Computed values

PBEsol run on HfFe₅ (space group F-43m) (remark: without LO-TO splitting) finished: highest zone-center phonon = 422 cm-1
PBEsol run on TiGeO₄ (space group Cmmm) (remark: without LO-TO splitting) finished: highest zone-center phonon = 799 cm-1
PBEsol run on PdSnTe (space group F-43m) (remark: without LO-TO splitting) finished: highest zone-center phonon = 116 cm-1
PET-OMat-S+D3(BJ) (machine-learned potential) run on Ba₂SrSb₂ (space group P-3m1) (remark: without LO-TO splitting) finished: highest zone-center phonon = 119 cm-1
PBEsol run on SrCa₅P₃At₃ (space group Cm), under 1.5 GPa (remark: without LO-TO splitting) finished: highest zone-center phonon = 278 cm-1
r²SCAN run on Hg₄Zn₂S₃Se₃ (space group P3m1), -0.75% isotropic strain within the (0001) plane (remark: without LO-TO splitting) finished: highest zone-center phonon = 318 cm-1
PBEsol run on MgLa2ZrO6 (space group R-3) (remark: without LO-TO splitting) finished: highest zone-center phonon = 695 cm-1
rVV10 run on SnGeBi₂S₅ (space group R3m) (remark: without LO-TO splitting) finished: highest zone-center phonon = 257 cm-1
PBEsol run on Cs₃RbCu₂P₂ (space group Pm), -3.6% isotropic strain within the (100) plane (remark: without LO-TO splitting) finished: highest zone-center phonon = 350 cm-1
PBEsol run on AuAsTe₄ (space group C2/m) (remark: without LO-TO splitting) finished: highest zone-center phonon = 158 cm-1
vdW-DF2 run on LaAuOS (space group Cmme) (remark: without LO-TO splitting) finished: highest zone-center phonon = 415 cm-1
PBEsol run on Zr₂TaNbGe₂ (space group Immm), (001) biaxial strain, ε∥ = +3%, ε⊥ = 0 (remark: without LO-TO splitting) finished: highest zone-center phonon = 242 cm-1
r²SCAN run on delafossite ScCuO₂ (space group R-3m) (remark: without LO-TO splitting) finished: highest zone-center phonon = 701 cm-1
EAM (force field) run on MoPd₃ (space group R-3m), +2.25% [1-100]/[11-20] shear strain (remark: without LO-TO splitting) finished: highest zone-center phonon = 204 cm-1
r²SCAN run on TlFeB₂O₆ (space group R-3) (remark: not the ground state; without LO-TO splitting) finished: highest zone-center phonon = 1214 cm-1
PET-OMAD-S (machine-learned potential) run on WTi₄ (space group C2/m) (remark: without LO-TO splitting) finished: highest zone-center phonon = 230 cm-1